formula & symmetry & system & method & remark & result \\
\hline
CrMoCSi & No. 160 & - & r²SCAN & - & density of states N(E) averaged over approximately EF ± 0.2 eV 0.792 states/eV per atom; mean Fermi velocity ⟨vF⟩ 3.160 10⁵ m/s \\
Ni3Pd3Sn2 & No. 25 & - & GGA-PBEsol & - & density of states N(E) averaged over approximately EF ± 0.2 eV 0.551 states/eV per atom \\
TiSnSe4 & No. 10 & biaxial ε∥ = -2%, (100) plane & LDA & - & density of states N(E) averaged over approximately EF ± 0.2 eV 0.279 states/eV per atom; strain energy per atom 5.426 meV atom⁻¹; direction-averaged in-plane stress σip (positive for tension) -2.073 GPa \\
Be (beryllium) & No. 194 & biaxial ε∥ = +1.6%, (0001) plane & r2SCAN+rVV10 & - & density of states N(E) averaged over approximately EF ± 0.2 eV 0.061 states/eV per atom; strain energy per atom 4.393 meV atom⁻¹; direction-averaged in-plane stress σip (positive for tension) 5.379 GPa \\
C15b MgCu4Sn & - & uniaxial strain ∥ [110]: +1.5% & GGA-PBE & doubtful & density of states N(E) averaged over approximately EF ± 0.2 eV 0.153 states/eV per atom \\
ordered Zr0.5Hf0.5Si0.5Ge0.5 & No. 47 & at the lattice parameters of ZrTiSiGe & TPSS & - & density of states N(E) averaged over approximately EF ± 0.2 eV 0.392 states/eV per atom; mean Fermi velocity ⟨vF⟩ 5.174 10⁵ m/s \\
CrTaS4 & No. 187 & - & GGA-PBE & doubtful: a missing or small moment may come from starting with too little spin, or none & density of states N(E) averaged over approximately EF ± 0.2 eV 0.426 states/eV per atom \\
TiTaCN & No. 160 & pressurized to 2 GPa & LDA & - & density of states N(E) averaged over approximately EF ± 0.2 eV 0.319 states/eV per atom; mean Fermi velocity ⟨vF⟩ 6.980 10⁵ m/s \\
SrSnP & No. 187 & - & GGA-PBE & - & density of states N(E) averaged over approximately EF ± 0.2 eV 0.440 states/eV per atom; mean Fermi velocity ⟨vF⟩ 6.059 10⁵ m/s \\
PtNiGe2 & No. 26 & (001)-plane biaxial strain: -2.4%, cell clamped out of plane & GGA-PBE & - & density of states N(E) averaged over approximately EF ± 0.2 eV 0.269 states/eV per atom; strain energy per atom 17.98 meV atom⁻¹; direction-averaged in-plane stress σip (positive for tension) -8.155 GPa \\
ZrNbCSi & No. 160 & - & GGA-PBEsol & - & density of states N(E) averaged over approximately EF ± 0.2 eV 0.674 states/eV per atom; mean Fermi velocity ⟨vF⟩ 3.602 10⁵ m/s \\
ordered SbP1.5As0.5Al & No. 38 & - & revPBE & - & density of states N(E) averaged over approximately EF ± 0.2 eV 0.372 states/eV per atom \\
AgCu2AuSn2 & No. 107 & - & LAK & - & density of states N(E) averaged over approximately EF ± 0.2 eV 0.342 states/eV per atom \\
NiPdGe2 & No. 31 & biaxial ε∥ = -4.5%, (001) plane & GGA-PBEsol & - & density of states N(E) averaged over approximately EF ± 0.2 eV 0.383 states/eV per atom; strain energy per atom 42.25 meV atom⁻¹; direction-averaged in-plane stress σip (positive for tension) -9.998 GPa \\
NbWCN & No. 25 & biaxial ε∥ = -3%, (010) plane & rev-vdW-DF2 & - & density of states N(E) averaged over approximately EF ± 0.2 eV 0.120 states/eV per atom; strain energy per atom 50.47 meV atom⁻¹; direction-averaged in-plane stress σip (positive for tension) -25.60 GPa \\
Ti3Co3GeSi2 & P-62m & at 6 GPa & LDA & - & density of states N(E) averaged over approximately EF ± 0.2 eV 0.717 states/eV per atom \\
Ir2Ni & No. 164 & at the lattice parameters of Co2Ni & GGA-PBEsol & - & density of states N(E) averaged over approximately EF ± 0.2 eV 0.932 states/eV per atom; mean Fermi velocity ⟨vF⟩ 5.155 10⁵ m/s \\
Ag6CTe & No. 187 & - & LDA & - & density of states N(E) averaged over approximately EF ± 0.2 eV 0.249 states/eV per atom \\
BaAu2Se2 & No. 139 & - & LDA & doubtful & density of states N(E) averaged over approximately EF ± 0.2 eV 0.063 states/eV per atom \\
ScP (scandium monophosphide) & No. 194 & at the lattice parameters of TiP & rSCAN & - & density of states N(E) averaged over approximately EF ± 0.2 eV 0.134 states/eV per atom \\
MoNi3 & Pmmn & on the lattice of TaNi3 & SCAN & - & density of states N(E) averaged over approximately EF ± 0.2 eV 0.780 states/eV per atom \\
ordered Nb0.5Ta0.5Si & No. 47 & at the lattice parameters of VTaSi2 & LAK & - & density of states N(E) averaged over approximately EF ± 0.2 eV 0.405 states/eV per atom; mean Fermi velocity ⟨vF⟩ 8.308 10⁵ m/s \\
AgCuSn & No. 107 & pressurized to 8 GPa & GGA-PBE & - & density of states N(E) averaged over approximately EF ± 0.2 eV 0.261 states/eV per atom; mean Fermi velocity ⟨vF⟩ 10.74 10⁵ m/s \\
ordered Ta0.5Nb0.5Ru3 & No. 123 & uniaxial strain ∥ [100]: +0.75% & GGA-PBEsol & - & density of states N(E) averaged over approximately EF ± 0.2 eV 1.136 states/eV per atom; σ (uniaxial, tension positive) 1.927 GPa \\